| Crystal | Symmetry | System | Theory | Remark | Result |
|---|---|---|---|---|---|
| lone Sb ad-atom on W(100) | - | - | RPBE | not checked against measurements | adsorption energy referenced to the isolated gas-phase atom (negative if bound) -4.707 eV |
| CH2CHCH(CH2)O adsorbed on Rh(100) | - | - | rev-vdW-DF2 | - | q_Bader(ads) -0.60 e; adsorbate-induced work function change, one adsorbate per 1.16 nm² -0.56 eV; highest adsorbate normal-mode frequency (harmonic approximation) 3098 cm⁻¹ |
| wurtzite GaN | No. 186 | Sn–F complex (Sn_Ga–F_i), charge +1, C1 symmetry, local vibrational mode: the 3rd highest of 3, mainly a stretch of Ga-F, in a phonon gap | RPBE at r²SCAN's lattice | its lab check passed, but had no case like this | vibrational frequency in the harmonic approximation 422 cm⁻¹ |
| Pd2Si | No. 189 | Ag interstitial migration | r2SCAN | not checked against measurements; the whole cell distorts, so it may depend on the cell's size | barrier to migration parallel to the (001) plane 3.32 eV; upper bound on the 3D migration barrier 3.41 eV; solution energy at the highest saddle point, relative to bulk Ag 4.20 eV |
| beta-Si3N4 | P63/m | Mg on Si's site next to Ti on Si's site, charge -1, spin 1/2, about C1 symmetry | PBEsol on HSE06 geometries | - | total net spin on magnesium atoms 0.00 electrons; total net spin on nitrogen atoms 0.99 electrons; total net spin on silicon atoms 0.02 electrons; total net spin on titanium atoms 0.00 electrons |
| low-cristobalite SiO2(101) (single-silanol coverage: 4.9 nm⁻²) | - | band of the rock of CH3 bonded to N (the 3rd highest in wavenumber of 4 such; 2 modes per cell) at the reacting site after the step O-H* + SiMe2(NMe2)2 → O-SiMe(NMe2)2* + CH4, computational cell 1.6 nm² in area | rev-vdW-DF2 | not checked against measurements; the product may have lower forms | absolute IR intensity A per cell (E-field perpendicular to the surface) 9.1 km/mol |
| 2H-WSe2 (P63/mmc) with Zr on 4.17% of the W sites (6.7×10²⁰ cm⁻³) | - | bulk layered crystal, periodic array of neutral dopants, at the undoped r2SCAN+rVV10 lattice, no spin-orbit coupling | r²SCAN on r²SCAN+rVV10 geometries | the same calculation in HSE06 missed its lab check | calculated ΔE_g (undoped host, same hole density, jellium background) 0.013 eV |
| BN | F-43m | Be on B's site next to O on N's site, in its lowest form at each charge | HSE06 | not checked against measurements | hydrostatic strain-induced shift in formation energy for charge state q = 0 at ΔV/V = -1.5% 85 meV; hydrostatic strain-induced shift in formation energy for charge state q = 0 at ΔV/V = +1.5% -86 meV; E_f(ε) − E_f(0) for charge state q = 0, biaxial strain ε = -2% in the (001) plane, most favorable orientation 160 meV; E_f(ε) − E_f(0) for charge state q = 0, biaxial strain ε = +2% in the (001) plane, most favorable orientation -194 meV; strain-induced shift in formation energy for the lowest-energy defect orientation, uniaxial stress along [110], -1% strain, q = 0 38 meV; strain-induced shift in formation energy for the lowest-energy defect orientation, uniaxial stress along [110], +1% strain, q = 0 -52 meV |
| Al3Pt2 | No. 164 | suspended (01-12)-oriented film, 0.42 nm in thickness,, conduction along [01-1-1] at 300 K, 6 atomic planes thick | RPBE on rescaled r²SCAN geometries | not checked against measurements | ballistic Landauer conductance per unit width at μ − E_F = -0.2 eV 2.52 G₀/nm; ballistic Landauer conductance per unit width at μ − E_F = -0.1 eV 2.71 G₀/nm; ballistic Landauer conductance per unit width at μ − E_F = +0.1 eV 2.95 G₀/nm; ballistic Landauer conductance per unit width at μ − E_F = +0.2 eV 2.60 G₀/nm |
| gaseous Mn(O2CH)2 | - | name: bis(formato)manganese | binary-encounter-Bethe (BEB) theory on G0W0 levels//ωB97X-D3(BJ) | not checked against measurements | peak value of the total electron ionisation cross-section Q_ion 13.3 Å²; electron energy at which the ionization cross section peaks 98 eV |
| lone Cr ad-atom on Pd(100) | - | - | transition-state theory on r²SCAN+rVV10 with PBEsol's prefactor | this method missed its lab check on barriers; the slab's magnetism may be an artefact | k_hop per path along the easiest direction (T = 25 °C) 10 s⁻¹; k_hop per path along the easiest direction (T = 100 °C) 2300 s⁻¹; k_hop per path along the easiest direction (T = 250 °C) 1e+06 s⁻¹; k_hop per path along the easiest direction (T = 400 °C) 3.1e+07 s⁻¹ |
| 4H-SiC | - | C–C complex (C_i–C_i), lowest-energy structure taken separately for each charge | HSE06 | not checked against measurements | (+1/0) charge transition level above the VBM at -1.5% hydrostatic volume change 0.725 eV; (+1/0) charge transition level above the VBM at +1.5% hydrostatic volume change 0.667 eV; (+1/0) charge transition level above the VBM at -2% biaxial strain in the (001) plane 0.707 eV; (+1/0) charge transition level above the VBM at +2% biaxial strain in the (001) plane 0.519 eV; CTL (+1/0) from the valence band edge at -1% strain, [100] uniaxial loading, most favourable orientation 0.607 eV; CTL (+1/0) from the valence band edge at +1% strain, [100] uniaxial loading, most favourable orientation 0.623 eV |
| InAs | No. 216 | uniaxial strain ⊥ (111), zero transverse strain | HSE06 on r²SCAN geometries | not checked against measurements | estimated ideal uniaxial strength with fixed lateral dimensions (stress at the r2SCAN peak strain) 9.95 GPa |
| Ir(CH2CHCH2)(CO)3(a) → Ir(CO)3(a) + CH2CHCH2(a) on Ir(211) precovered with 7.7 × 10¹⁴ NH/cm² | - | slab area 1.82 × 10⁻¹⁴ cm² per cell | RPBE//rev-vdW-DF2 | the barrier may be far too high, as the path may not begin at the reactant's lowest pose | saddle-point energy with respect to the gaseous reactant 1.25 eV; change in transition-state energy from the clean surface, with both energies relative to the gas 2.69 eV |
| prereaction complex for the ligand exchange Al(C2H5)(CH3)2(g) + Zn(C2H5)2(g) → Al(C2H5)2(CH3)(g) + Zn(C2H5)(CH3)(g) | - | S = 0 | ωB97M-V//ωB97X-D3(BJ) | not checked against measurements | enthalpy relative to the separated reactants at 298 K -42.4 kJ/mol |
| alpha-Al2O3 | No. 167 | Ge–N complex (Ge_Al–N_O), lowest-energy structure taken separately for each charge | r2SCAN | the supercell may bias an open shell's anisotropy; not checked against measurements | slope of defect formation energy vs. (001) biaxial tensile strain, charge state +1, Fermi level at VBM -32 meV/%; dE_f/dε for uniaxial stress ∥ [100] (ε > 0 in tension, q = +1, E_F = E_VBM, min. over orientations) -31 meV/%; max. dE_f/dε over orientations (uniaxial stress ∥ [100], tensile ε > 0, q = +1, E_F = E_VBM) -1 meV/% |
| germanium (001) (clean, 2x1 reconstruction) | - | band of the Ge-Si stretch of SiH bonded to two Cl and Ge (one mode per cell) at the reacting site after the step SiH2Cl2(g) → SiHCl2* + H* (at the two atoms of one dimer (bare Ge and bare Ge)), computational cell 2.6 nm² in area | rev-vdW-DF2 | the product may have lower forms | vibrational frequency in the harmonic approximation 335 cm⁻¹ |
| MoP | No. 187 | Ir incorporated on the Mo sublattice (Ir_Mo) | r2SCAN | - | q_Bader(Ir) -0.27 e; Ir site moment, m(Ir) 0 μB; relaxation volume -0.1 Å^3; shortest iridium-phosphorus distance 2.48 Å; shortest iridium-molybdenum distance 3.13 Å |
| normal spinel Al2MgO4 | - | Au interstitial (Au_i) | DD-RSH-CAM | a lower state may be missing; spin-orbit coupling matters here, and is left out; less sure for a partly filled d or f shell; the host's gap may be too wide; this method missed its lab check | (2+/3+) defect level above the top of the valence band 2.52 eV; (2+/3+) defect level below the bottom of the conduction band 6.71 eV; (1+/2+) defect level above the top of the valence band 2.95 eV; (1+/2+) defect level below the bottom of the conduction band 6.29 eV; (1−/1+) defect level above the top of the valence band 7.07 eV; (1−/1+) defect level below the bottom of the conduction band 2.16 eV |
| Ru(0001), with a quarter layer of O in hcp hollows (2×2) | - | band of the C-H stretch of CH bonded to two C and Pt (the lower in wavenumber of 2 such; one mode per cell) at the reacting site after the step Pt(MeCp)Me3 → Pt(MeCp)Me2* + Me*, 1.0 nm² cell | r²SCAN+rVV10 | such values missed their lab check in r2SCAN+rVV10; the product may have lower forms | vibrational frequency in the harmonic approximation 3001 cm⁻¹; anharmonic vibrational frequency in the Morse approximation 2852 cm⁻¹; harmonic frequency with H replaced by D 2223 cm⁻¹ |
| MoN | No. 62 | vacancy-assisted Ca migration, replacing molybdenum, paired with a molybdenum vacancy, axes b < c < a, rich limits from the pure elements or spontaneous vacancy formation, competing compounds not considered | r2SCAN | this method missed its lab check; the perfect host can distort, which makes this less sure; a structure wasn't relaxed in its final electronic state; diffusion in real samples may be far faster | activation energy of diffusion with equilibrium vacancies, Mo-rich 3.48 eV; activation energy of diffusion with equilibrium vacancies, N-rich 2.45 eV |
| beta-Ga2O3 | C2/m | Zn on Ga's site next to interstitial H, on the Ga site with 4 O neighbours at a mean 1.84 Å, net spin 1 μB at charge +1 and 0 μB at charge 0 | r2SCAN | such energies were too low in their lab check | vertical luminescence energy for conduction-band electron capture, initial defect charge +1 2.12 eV |
| polar orthorhombic (Pca21) Hf0.75Zr0.25O2 with Gd on 6.25% of the cation sites and compensating vacancies on 1.56% of the O sites | - | stress-free, one quasi-random Hf23Zr7Gd2O63 cell | r2SCAN | - | average clamped static dielectric constant 22.7; clamped static relative permittivity along a (long axis) 19.9; ε_22^S (static) 24.2; static relative permittivity ε_r along the polar c-axis at constant strain 24.2 |
| amorphous In-Zn oxide (In:Zn = 1:5) | - | O atom (bonded to 4 Zn at 1.95 to 2.11 Å), defect-free, quenched sample 5 | LAK on r²SCAN geometries | such values missed their lab check; a learned potential made the glass | C_Q (e²qQ/h) of ¹⁷O 3.30 MHz |
| hydroxylated monoclinic ZrO2(001), with 7.5 bridging OH per nm², after replacing 1.9 OH per nm² by F | - | periodic surface cell, 1.07 nm² in area | rev-vdW-DF2//r²SCAN+rVV10 | - | E_vac(modified) − E_vac(unmodified), each relative to the potential deep in the slab 0.29 eV |
| amorphous InZnO_x (In/Zn = 2/1) | - | H atom (of a hydroxyl; nearest O at 0.997 and 1.69 Å; its O has In at 2.08 Å (which has 5 O), In at 2.10 Å (5 O)) at interstitial H (charge +1; as a hydroxyl; nearest metals Zn at 2.5 Å, In at 2.6 Å, In at 2.7 Å, In at 3.1 Å and Zn at 3.1 Å) | r2SCAN | such values missed their lab check, which had only other elements; a learned potential made the glass; includes a lasting rearrangement of the glass | ²H quadrupole coupling constant C_Q 0.199 MHz; η_Q 0.11 |
| a single Ti adatom on Ta(110) under 3% of biaxial tension | - | - | r²SCAN+rVV10 | functionals disagree on its spin | shortest distance to an Ta atom at the most stable adsorption site 2.63 Å; h_ad at the global-minimum site (zero at the clean surface's outermost atom) 1.91 Å; net atomic charge from Bader analysis at the most stable site 0.50 e; magnitude of the Hirshfeld atomic spin population N↑ − N↓ of the adatom at the minimum-energy site 1.56 μB |
| wurtzite AlN | - | Pt incorporated on the Al sublattice (Pt_Al), charge -1, spin 1, about Cs symmetry, nucleus: N with 4 Al at 1.90 to 1.91 Å, 3.05 Å from the atom with the most spin | r²SCAN on HSE06 geometries | in a test radical the isotropic part was over 25% off the all-electron value | ¹⁴N isotropic hyperfine coupling constant 7.31 MHz; dipolar hyperfine coupling T of ¹⁴N (A∥ = A_iso + 2T) 1.06 MHz |
| perovskite BaTiO3 doped with Bi and K on the Ba site (1 and 1 per 8 formula units, respectively) | - | lowest-energy config. found, zero-stress cell, s.g. Cm, pc axes a ≤ b ≤ c, monodomain, const. strain, 0 K | r²SCAN+rVV10 with PBEsol's Born charges and ε∞ | this method missed its lab check; a very soft mode makes the permittivity uncertain along one axis; functionals give different space groups; the cell is polar, so this may be a frozen ferroelectric's response | minimum eigenvalue of the total (electronic + ionic) dielectric tensor 19.5; middle principal value of the diagonalised static permittivity tensor 472; largest principal component of the total (electronic + ionic) static dielectric tensor 520 |
| AlTi2C | No. 194 | F interstitial (F_i), most stable position, F coordination: 3 Al + 2 Ti | r2SCAN | - | shortest fluorine-aluminum distance 2.14 Å; shortest fluorine-titanium distance 2.22 Å; d(F–nearest ideal Al site) 1.76 Å |
| aminated m-HfO2(001) with 3.8 bridging NH2/nm² and 3.8 bridging OH/nm² | - | F atom (bonded to B, and to Hf of the surface) of intact adsorbed BF3, at a coverage of 0.95/nm² | r²SCAN ΔSCF on r²SCAN+rVV10 geometries | its lab check passed, but had no case like this; the surface is metastable, as it has a lower form | F 1s binding energy (referenced to the vacuum level of the adsorbate-free surface, calibrated to one measured line) 690.46 eV |
| TiSi2 | No. 70 | P on Si's site near Si on Ti's site, a < b < c | r2SCAN | not checked against measurements | formation energy relative to that of off-center P on Ti's site -0.42 eV |